| formula | space group | case | method | remark | result |
|---|---|---|---|---|---|
| (110) face of molybdenum with a half monolayer of atomic oxygen adsorbed in threefold hollow positions (2×1 periodicity) | - | reaction RuO4 → RuO3* + O*, 1.12 nm² cell, gas at 10 Pa | transition-state theory on r²SCAN+rVV10 | this method missed its lab check on sticking probabilities; a higher saddle may lie on the way; other bonds change too | log10 of the rate constant of the reverse reaction in s⁻¹ at 250 °C 11.2 |
| N-doped amorphous Ga-Zn-O (one N_O, Ga:Zn = 1:5) | - | at an O site originally bonded to Ga at 1.80 Å, Ga at 1.82 Å, Zn at 1.96 Å | r2SCAN | a learned potential made the glass; not checked against measurements, and a related check on crystals missed; a single hole may be bound too weakly; one site in one model | (0/1-) level's depth below the conduction band minimum 0.32 eV; (0/1-) level relative to the valence band maximum 1.06 eV |
| Si substituting for one Ru atom in the first layer of the Ru(10-11) surface | - | - | RPBE on rescaled rev-vdW-DF2 geometries | the same calculation in rev-vdW-DF2 missed its lab check on pure metals | substitution energy of Si for Ru relative to bulk Si and bulk Ru -1.71 eV; segregation energy relative to the equivalent site 4.4 Å below the surface (negative if this site is favored) -1.30 eV |
| one H substituting for O in amorphous Ga2O3 | - | mean over sites | r2SCAN | a learned potential made the glass; not checked against measurements; the RPA puts such levels lower in energy | (1+/1-) level's depth below the conduction band minimum -0.31 eV; +1/-1 defect level depth below the conduction band edge (positive = below E_C), after any hop to a lower-energy site in each charge state -0.36 eV |
| hexagonal V2AlC | P6_3/mmc | interstitial Si (Si_i) | PBEsol on r²SCAN geometries | not checked against measurements | dissolution energy of Si, referenced to bulk Si 2.86 eV |
| surface reaction NH3(ads) + I(ads) → NH2(ads) + HI(ads) on Al/Ir-terminated IrAl(110) | - | - | r²SCAN+rVV10//rev-vdW-DF2 | not checked against measurements | surface reaction energy ΔE, each adsorbate in its own cell 1.74 eV |
| clean Si(001)-2×1, with its top layer of Sb | - | reaction Ge (adatom) + Sb (top layer) → Ge (top layer) + Sb (adatom) (incorporation of an adatom), 2.36 nm² cell | RPBE//r²SCAN+rVV10 | not checked against measurements; includes a rearrangement of the surface | incorporation energy (negative if favourable) 0.09 eV |
| amorphous InGaZnO4 generated with a cooling rate of 270 K/ps | - | O atom (bonded to 1 In, 1 Ga and 2 Zn at 1.89 to 2.17 Å), defect-free, quenched sample 1 | LAK on r²SCAN geometries | such values missed their lab check; a learned potential made the glass | ¹⁷O NMR quadrupolar coupling parameter C_Q -2.16 MHz |